{"formula": "surface reaction Mo(C6H6)2* → Mo(cyclo[CCHCHCHCHCH])(C6H6)* + H* on Mo(321) precovered to 6.6 × 10¹⁴ CO per cm²", "case": "slab area 1.67 × 10⁻¹⁴ cm² per cell", "xc": "harmonic transition-state theory on optB88-vdW//rev-vdW-DF2", "remark": "the same calculation in rev-vdW-DF2 missed its lab check on clean surfaces' barriers; a bond is so stretched that an adsorbate may be little more than its pieces; may be too fast, as any rise to the separated fragments isn't counted", "log10 of the forward rate constant in s⁻¹ at 200 °C": 5.6, "log10 of the forward rate constant in s⁻¹ at 300 °C": 7.0, "log10 of the forward rate constant in s⁻¹ at 400 °C": 8.0}
{"formula": "quartz (SiO2)", "sg": "P3221", "case": "(F_{i} + Al_{Si}) complex, total spin moment of 1 μB in the +1 charge state and 0 μB in the 0 charge state", "xc": "DD-r²SCAN", "remark": "the same atoms are lower as another defect; such values missed their lab check", "relaxation energy in charge state +1, from the equilibrium geometry of charge state 0 [eV]": 1.45, "Huang–Rhys factor in charge state +1, starting from the geometry of charge state 0": 28, "effective phonon energy ħΩ in charge state +1, along the +1/0 configuration coordinate [meV]": 44, "relaxation energy in charge state 0, from the equilibrium geometry of charge state +1 [eV]": 1.80, "Huang–Rhys factor in charge state 0, starting from the geometry of charge state +1": 29, "effective phonon energy ħΩ in charge state 0, along the +1/0 configuration coordinate [meV]": 55}
{"formula": "wurtzite BeO", "sg": "P63mc", "case": "B_{Be}, μ_tot(q = -3) = 0 μB, μ_tot(q = -4) = 1 μB, q = -3 in a metastable atomic configuration", "xc": "r2SCAN", "remark": "the same atoms are lower as another defect; an unsure charge correction; such barriers missed their lab check, and real ones can be far lower", "classical activation energy for electron capture at charge -3, from the CC diagram [eV]": 0.10, "Marcus barrier height for electron trapping at the defect with charge -3 [eV]": 0.07}
{"formula": "bare GaN(10-10) surface", "case": "ordered monolayer of the thiol C10H5F17S (R-SH → RS* + H*, R = 1H,1H,2H,2H-perfluorodecyl, H* on a surface anion), areal density 2.03 nm⁻², 1-molecule supercell", "xc": "optB88-vdW on rev-vdW-DF2 geometries", "remark": "this kind of calculation missed its lab check; such changes were mostly too negative", "work function shift ΔΦ on coating (vacuum-level step, excluding band bending) [eV]": 0.16}
{"formula": "rhenium interstitial in amorphous Zr41Si11N48", "case": "optimized from starting points in the largest free-volume pockets, avg. over sites", "xc": "RPBE on r²SCAN geometries", "remark": "not checked against measurements; a learned potential made the glass", "E_sol (ref. bulk Re) [eV]": 1.81}
{"formula": "the reaction Ti(CH3)2Cp2* → Ti(CH2)(CH3)Cp2* + H* on Si-terminated C54-TiSi2(111) precovered with 8.8 Cl per nm²", "case": "1.82 nm² cell", "xc": "harmonic transition-state theory on RPBE//rev-vdW-DF2", "remark": "the surface itself rearranges; the layer rearranges into a lower form than its reference; the barrier may be far too high, as the path may not begin at the reactant's lowest pose; counts from the reactant's rearranged layer; the top may be too high, as its layer is in a higher form than the reactant's; may include a further rebuilding of the surface; only an estimate, as no saddle converged; may be too fast, as any rise to the separated fragments isn't counted; the reactant is unbound in this method, so this means little", "log10 of the forward rate constant in s⁻¹ at 200 °C": -18.9, "log10 of the forward rate constant in s⁻¹ at 300 °C": -13.2, "log10 of the forward rate constant in s⁻¹ at 400 °C": -9.2}
{"formula": "β-Ga2O3", "sg": "C2/m", "case": "K on Ga's site, charge +1, spin 3/2, on the Ga site with 4 O at a mean 1.84 Å, about C1 symmetry, nucleus: O with 2 Ga at 1.98 to 1.99 Å and 1 K at 2.22 Å, with the most spin", "xc": "HSE06", "remark": "a lower, rearranged state exists", "p-projected spin magnetization within the atom's PAW sphere [electrons]": 0.706}
{"formula": "interstitial O atom in the vicinity of the a-Al2O3/a-InGaZnO4 interface", "case": "4.1 Å into the amorphous InGaZnO4 from interface 2, bonded to 1 Ga + 1 O + 1 Zn at charge 0, bonded to 1 Al + 2 In + 1 Zn at charge -2", "xc": "HSE06", "remark": "one site in one model; includes a wider rearrangement of the stack; not converged with the cell's size; its depth differs with its charge; this method missed its lab check", "effective Hubbard correlation energy U of the defect at charge -1 [eV]": -0.69}
{"formula": "S-site-doped 2H-WS2 (P63/mmc) with an atomic ratio I/(S + I) of 1% (3.7×10²⁰ cm⁻³)", "case": "periodically doped bulk layered solid, neutral dopants, cell held at the pristine r2SCAN+rVV10 size and shape, no spin-orbit interaction", "xc": "TASK on r²SCAN+rVV10 geometries", "remark": "not checked against measurements; its carriers are neither clearly free nor bound", "supercell magnetic moment per dopant atom [Bohr magnetons]": 0.84, "magnetisation projected onto the I atom [Bohr magnetons]": 0.05, "spin moment on the atoms adjacent to I [Bohr magnetons]": 0.49}
{"formula": "HfO2/SiO2 on strained Si0.75Ge0.25(001) with the in-plane lattice constant of Si", "case": "Si dangling bond (backed by one Ge, one O and one Si) with added O (charge +1; 0.2 Å into the Si0.75Ge0.25 from the Si0.75Ge0.25/SiO2 interface at the channel's upper face; nearest its centre are O at 0.8 Å, Si at 0.8 Å and O at 2.0 Å) in a stack", "xc": "PBEsol on HSE06 geometries", "remark": "atoms' shifts narrowly missed their lab check; one small model of the interface; the alloy is an ordered stand-in; the defect has rebonded away from its first site", "defect-induced initial-state Si 2p core-level shift for one atom 3.9 Å from the defect center [eV]": 0.24, "defect-induced initial-state O 1s core-level shift for one atom 4.0 Å from the defect center [eV]": 0.56, "initial-state contribution to the defect-induced Si 2p binding-energy shift ΔEB, averaged over 2 atoms at a distance of 4.0 Å from the defect center [eV]": 0.14, "defect-induced initial-state Ge 2p core-level shift for one atom 4.1 Å from the defect center [eV]": 0.22, "defect-induced initial-state O 1s core-level shift for one atom 4.5 Å from the defect center [eV]": 0.21}
{"formula": "ruthenium interstitial in amorphous GeSe", "case": "averaged over the lowest-energy site in each cell", "xc": "PBEsol on r²SCAN geometries", "remark": "not checked against measurements; a learned potential made the glass; charge or spin leaves the guest in some cells; an electronic state is unsure", "acceptor ionization energy (0/-1) [eV]": 0.61}
{"formula": "bare AlN(10-10) surface", "case": "surface N atom (bonded to 3 Al, and to Al of the adsorbate; level with the adsorbate-free surface's top heavy atom; one of 2 alike) beside reacted AlEt3 (split into C4H10Al (on Al and N) and C2H5 (on Al)), surface coverage 1.08 nm⁻²", "xc": "PBEsol ΔSCF on r²SCAN+rVV10 geometries", "remark": "its lab check passed, but had no case like this; other products may be lower", "N 1s BE (vs. E_vac of the adsorbate-free surface, one-point calibration to experiment) [eV]": 401.28, "N 1s core-level shift with respect to the substrate line [eV]": -0.07}
{"formula": "monoclinic HfO2", "case": "(V_{O} + Ba_{Hf}) complex, oxygen site having 3 hafnium neighbours, mean distance 2.08 Å, excess of spin-up over spin-down worth 0 μB at charge +2 and 1 μB at charge +1", "xc": "HSE06", "remark": "one charge is never the lowest (negative U); from an extrapolated curve; such values missed their lab check", "relaxation energy in charge state +2, from the equilibrium geometry of charge state +1 [eV]": 2.76, "relaxation energy in charge state +1, from the equilibrium geometry of charge state +2 [eV]": 4.53}
{"formula": "amorphous oxide of In and Zn in the atomic ratio 1:1", "case": "O atom (bonded to 4 Zn; 3.41 Å from the defect) at interstitial H (charge +1; as a hydroxyl; nearest metals Zn at 2.3 Å, Zn at 2.3 Å, Zn at 2.6 Å, Zn at 2.9 Å and In at 3.0 Å)", "xc": "r2SCAN", "remark": "such values missed their lab check; a learned potential made the glass", "electric quadrupole coupling constant C_Q of the O-17 nucleus [MHz]": 1.92, "ηQ": 0.80}
{"formula": "Ru(CH2CHCHCH2)(PhEt) adsorbed on Ru(0001) precovered with 7.5 H per nm²", "case": "1.59 nm² cell, PhEt: ethylbenzene", "xc": "optB88-vdW//rev-vdW-DF2", "remark": "the same calculation in rev-vdW-DF2 missed its lab check on clean surfaces; a bond is so stretched that an adsorbate may be little more than its pieces", "coverage-induced change in adsorption energy from the clean surface (positive if weaker) [eV]": 0.28}
{"formula": "RuO2", "sg": "P42/mnm", "case": "C at a vacancy trap on the Ru sublattice, C–O coordination number 3, E_f(V_Ru) included, reference states: diamond and elemental Ru", "xc": "r²SCAN+rVV10 on rescaled r²SCAN geometries", "remark": "not checked against measurements; run without spin, though r2SCAN would give the crystal moments", "solution energy without ZPE correction [eV]": 2.26}
{"formula": "amorphous In-Ga-Zn oxide (In:Ga:Zn = 1:3:2)", "case": "O atom (bonded to 2 In, 1 Ga and 1 Zn; 3.42 Å from the defect) at interstitial H (charge -1; as a hydroxyl; nearest metals Ga at 2.3 Å, Zn at 2.4 Å, Zn at 2.7 Å, In at 2.8 Å and Ga at 2.8 Å)", "xc": "r2SCAN", "remark": "not checked against measurements; a learned potential made the glass; metals trap two of the electrons, and in HSE06 such forms are almost never as stable as charge +1; includes a lasting rearrangement of the glass; without the cell's charged background, about 0.2 eV higher per unit of positive charge; with the core hole its sign may differ", "initial-state oxygen 1s core-electron binding energy minus its mean value in the film without defects [eV]": 0.25, "initial-state ΔBE(O 1s) vs. the same atom without the defect [eV]": 0.44}
{"formula": "Si(100)-(2×1)-H phase with all dimers doubly occupied as H–Si–Si–H", "case": "band of the Si-H stretch of SiH bonded to three Si (4 modes per cell) at the reacting site before the step Si-H* + Mo(NtBu)2(NMe2)2 → Si-Mo(NtBu)2(NMe2)* + HNMe2, computational cell 1.2 nm² in area", "xc": "r²SCAN+rVV10", "remark": "not checked against measurements", "surface-normal component of the infrared intensity per cell [km/mol]": 71}
{"formula": "As-on-Ga substitution close to the Al2O3/In0.5Ga0.5As(001) interface, In0.5Ga0.5As cation-terminated", "case": "0.6 Å deep in In0.5Ga0.5As, measured from interface 1 (upper cation-terminated (001) face of In0.5Ga0.5As against Al2O3), 2 As + 2 O neighbours", "xc": "HISS", "remark": "one site in one model; shallow levels aren't counted", "thermodynamically stable charge state for EF at the In0.5Ga0.5As valence band maximum [e]": 2, "stable charge state at the CBM of In0.5Ga0.5As [e]": 0.00}
{"formula": "amorphous InGaZnO_x (In/Ga/Zn molar ratio 1/4/1)", "case": "Ga atom (bonded to 5 O at 1.88 to 1.98 Å), no defects, quench #4", "xc": "r2SCAN", "remark": "such values missed their lab check; a learned potential made the glass; the sign means little, as η is near 1", "C_Q (e²qQ/h) of ⁷¹Ga [MHz]": 14.8, "ηQ": 0.99}
{"formula": "Ga3AlP4", "sg": "P-43m", "case": "Sr on Ga's site, an ordered alloy, with the pure elements as reservoirs", "xc": "rev-vdW-DF2 with HSE06 band edges", "remark": "not converged with the cell's size; not checked against measurements", "formation energy for EF in the middle of the band gap [eV]": 1.44, "thermodynamically stable charge state at EF = E_VBM + Eg/2 [e]": -1}
{"formula": "Al4Sb3As", "sg": "P-43m", "case": "Ta on Al's site, an ordered alloy, in the growth that favours it most, with chemical potentials relative to the elements of -0.44 eV for Ta and -0.34 eV for Al", "xc": "r²SCAN+rVV10 with HSE06 band edges", "remark": "not checked against measurements", "defect formation energy at the valence band maximum (q = +2) [eV]": 2.22, "defect formation energy at the valence band maximum (q = +1) [eV]": 2.38, "defect formation energy at the valence band maximum (q = 0) [eV]": 2.94, "defect formation energy at the valence band maximum (q = -1) [eV]": 4.50, "defect formation energy at the valence band maximum (q = -2) [eV]": 6.54, "formation energy for EF in the middle of the band gap [eV]": 2.94}
{"formula": "a-ZrSiO4", "case": "reaction Si-O + NH3 → Si-NH2 + H-O of one molecule with one Si-O bond, at one 1.67 Å bond picked for a low transition state, with the attacked Si bonded to 4 O, and the leaving O to 1 Si and 2 Zr at angles of 98° and 105° to the bond, before the molecule comes", "xc": "r²SCAN+rVV10", "remark": "a learned potential made the glass", "Bader effective charge of the Si being attacked [e]": 3.22, "leaving O Bader charge [e]": -1.48}
{"formula": "amorphous In-Ga-Zn oxide (In:Ga:Zn = 1:1:2)", "case": "O atom (neighbours Zn at 1.89 Å (which has 4 O), In at 2.12 Å (6 O), In at 2.13 Å (6 O)), defect-free, quenched sample 8", "xc": "LAK ΔSCF on r²SCAN geometries", "remark": "not checked against measurements; a learned potential made the glass", "O 1s core-level shift (CLS) from the mean O binding energy in the pristine film [eV]": -1.01}
{"formula": "transition state for the protolysis reaction RhF6 + CH3CH(CH3)OH → Rh(CH3CH(CH3)O)F5 + HF in the gas phase", "case": "on the doublet surface", "xc": "ωB97X-D3(BJ)", "remark": "spin-contaminated", "H···F separation in the nascent bond [Å]": 0.94, "forming-bond H-F Mayer BO": 0.91}
{"formula": "parallel-stacked WSi2N4 bilayer on the sliding path from AbBcBbA BcCaCcB to AbBcBbA CaAbAaC stacking", "case": "compressed along the stacking direction at 2 GPa, stacking written bottom first, anions in caps", "xc": "r²SCAN+rVV10", "remark": "not checked against measurements", "2D elastic stiffness c11 (single layer) [N/m]": 601.3, "2D elastic stiffness c12 (single layer) [N/m]": 168.4}
{"formula": "gaseous Rh(O)H", "case": "name: hydridooxorhodium", "xc": "G0W0@ωB97X-D3(BJ)//ωB97X-D3(BJ)", "remark": "not checked against measurements", "vertical ionization energy from occupied level 7 (counted from the HOMO, degenerate levels as one) [eV]": 12.7, "vertical ionization energy from occupied level 8 (counted from the HOMO, degenerate levels as one) [eV]": 12.9, "vertical ionization energy from occupied level 9 (counted from the HOMO, degenerate levels as one) [eV]": 13.9, "vertical ionization energy from occupied level 10 (counted from the HOMO, degenerate levels as one) [eV]": 14.4, "vertical ionization energy from occupied level 11 (counted from the HOMO, degenerate levels as one) [eV]": 14.4, "vertical ionization energy from occupied level 12 (counted from the HOMO, degenerate levels as one) [eV]": 14.8}
{"formula": "Hf0.5Zr0.5O2 (polar orthorhombic, No. 29) doped with La and Mo on 12.5% and 6.25% of the cation sites respectively", "case": "σ = 0, Hf13Zr13La4Mo2O64 SQS (one configuration), homogeneous P reversal through Pbcm, O anions traversing the metal planes", "xc": "PBEsol", "remark": "not checked against measurements", "polarization switching barrier [meV per formula unit]": 153.3, "total energy change on polarization reversal with the dopant configuration frozen [meV per formula unit]": 3.2, "Ps = ΔP/2 along the c axis [μC cm⁻²]": 74.9}
{"formula": "zinc-blende InP", "sg": "F-43m", "case": "O on P's site next to S on P's site, charge +1, spin 1/2, about Cs symmetry, nucleus: In with 1 O at 2.31 Å and 3 P at 2.56 to 2.58 Å, 3.73 Å from the atom with the most spin", "xc": "DD-PBE0 on HSE06 geometries", "remark": "this charge is never the stable one", "net unpaired spin inside the atomic Voronoi polyhedron [electrons]": 0.056}
{"formula": "clean Cu(110)", "case": "band of the symmetric Cu-N stretch of N bonded to two C and two Cu (mixed with the motion of the slab's own bonds; one mode per cell) at the reacting site after the step SiMe3(NMe2) → SiMe3* + NMe2*, computational cell 1.1 nm² in area", "xc": "rev-vdW-DF2", "remark": "not checked against measurements; the product may have lower forms", "surface-normal component of the infrared intensity per cell [km/mol]": 0.4}
{"formula": "ZrB2", "sg": "P6/mmm", "case": "vacancy-mediated migration of osmium, substituting for Zr, as a complex with a vacant Zr site", "xc": "r2SCAN", "net Bader charge of the Os atom in the transition state [e]": -0.23, "local magnetic moment on Os in the transition state [Bohr magnetons]": 0, "relaxation volume at the saddle point [Å³]": -2.0, "shortest Os-B interatomic distance at the saddle point [Å]": 2.29, "shortest Os-Zr interatomic distance at the saddle point [Å]": 2.64}
{"formula": "amorphous InGaZnO_x (In/Ga/Zn molar ratio 10/1/1)", "case": "O atom (neighbours In at 2.07 Å (which has 5 O), In at 2.08 Å (5 O), In at 2.17 Å (6 O); 2.62 Å from the defect) at an O vacancy (charge 0; the missing O was bonded to 3 In and 1 Zn; nearest metals In at 2.1 Å, In at 2.1 Å, Zn at 2.6 Å, In at 2.9 Å and Zn at 3.7 Å), broadened by 1 eV, energy scale aligned to the experimental peak of ZnO", "xc": "r²SCAN with a full core hole", "remark": "such values missed their lab check; a learned potential made the glass", "oxygen K-edge XAS onset (0.25 Mb cross-section threshold) [eV]": 531.11, "spectral centroid Ec of the oxygen K-edge absorption in the range 528 to 548 eV [eV]": 538.17, "O K-edge XANES peak energy (peak 1 of 2) [eV]": 533.0, "energy position of oxygen K-edge XANES peak 2 of 2 [eV]": 538.4}